Computed values

The Ru_Zn defect in O1 Zn1 (charge +3, spin 1/2, about Cs symmetry, nucleus: Zn with 3 O at 1.89 to 1.96 Å, 3.12 Å from the atom with the most spin) was studied in r2SCAN on HSE06 geometries (remark: the isotropic part lacks core polarization), where its ⁶⁷Zn isotropic hyperfine interaction A_iso equals 7.32 MHz and its ⁶⁷Zn dipolar hyperfine coupling T (A∥ = a_iso + 2T) equals 0.64 MHz.
The Mg_Zn–Zn_Ga pair in monoclinic Ga1 In1 O4 Zn1 (P2/m, no. 10) (Ga and Zn ordered in rows, charge 0, spin 1/2, about C1 symmetry, nucleus: Zn with 4 O at 1.94 to 1.99 Å, part of the defect, 2.54 Å from the atom with the most spin) was studied in DD-PBE0 on HSE06 geometries (remark: the isotropic part lacks core polarization), where its ⁶⁷Zn isotropic hyperfine interaction A_iso equals -18.8 MHz and its ⁶⁷Zn dipolar hyperfine coupling T (A∥ = a_iso + 2T) equals 2.05 MHz.
Within PBEsol on HSE06 geometries, the Zn_Si defect in Si (charge -1, spin 1/2, about Cs symmetry, nucleus: Zn with 4 Si at 2.35 to 2.50 Å, part of the defect, 2.5 Å from the atom with the most spin) (remark: the isotropic part lacks core polarization) is found to have a ⁶⁷Zn isotropic hyperfine interaction A_iso of -1.70 MHz and a ⁶⁷Zn dipolar hyperfine coupling T (A∥ = a_iso + 2T) of 7.75 MHz.